DFT results

formula  space group  system  method  remark  result
SnSiGe2  P-4m2, no. 115  Sb_{Ge} defect, doped with 25% antimony  GGA-PBEsol  -  theoretical E_gap (HOMO-LUMO) 0.000 eV
Sn3S2TeSe3  -  sheet  PET-OMat-S (machine-learned potential)  -  formation enthalpy -0.29 eV/atom
InNi2Sb  Pmn21, no. 31  (100) facet, d_slab = 3.8 Å  GGA-PBE  -  DOS near E_F (about ±0.2 eV) 0.889 states/eV per atom
GeSi2  C2/m  (001) surface, 13.5 Å film, hydrogen-capped  HSE06@PBE  -  EA 3.44 eV
AlSc4N5  R-3m, no. 166  C_{N} defect (site 3 of 3), 1/20 substitution  DFT-LDA  doubtful  net spin magnetic moment per cell 0.063 μ_B; maximum spin magnetic moment on a single atom 0.022 μ_B
Al3In2As5  Cm, no. 8  neutral As_{Al} defect (site 3 of 3), 30 atoms/cell  GGA-PBEsol  -  theoretical maximum bandgap in the neighbourhood of the Fermi energy 0.273 eV; theoretical E_gap (HOMO-LUMO) 0.273 eV
GeSiO4  Pmn21  (100) surface, 8.3 Å film  DFT-LDA  -  theoretical E_gap 1.08 eV
YAlO3  R3  P substituting for O (next to 2 Al), 8.33% P  DFT-LDA  -  net spin magnetic moment per cell 1 μ_B; maximum spin magnetic moment on a single atom 0.303 μ_B
TaErO4  I-4m2, no. 119  (100) facet, d_slab = 8.0 Å  GGA-PBEsol  -  maximum spin magnetic moment on a single atom 2.868 μ_B
AlGa4P5  Imm2, no. 44  -  PET-OMat-S (machine-learned potential)  -  V/N 20.9 Å^3/atom
CdAs  Pbca  (010) surface, 11.7 Å film  PET-OMAD-S (machine-learned potential)  -  E_surf 0.51 J/m^2
GaInAsSb  R3m, no. 160  neutral v_{Ga} defect, 28 atoms/cell  DFT-LDA  -  DOS near E_F (about ±0.4 eV) 0.310 states/eV per atom
Sn3Si2Ge5  R3m, no. 160  -  LAK  -  DOS near E_F (about ±0.4 eV) 0.030 states/eV per atom
NbTaSi2C4  P3m1, no. 156  neutral Nb_{Si} defect (site 1 of 2), 32 atoms per supercell, pure elements as reference  GGA-PBE  doubtful: it includes the strain energy of another functional's geometry  E_f 0.51 eV
MgGeN2  R-3m, no. 166  (11-20) facet, d_slab = 4.4 Å  GGA-PBEsol  -  E_surf 2.46 J/m^2
NbHfCN  R3m, no. 160  (11-20) facet, d_slab = 9.6 Å  GGA-PBE  -  E_surf 2.77 J/m^2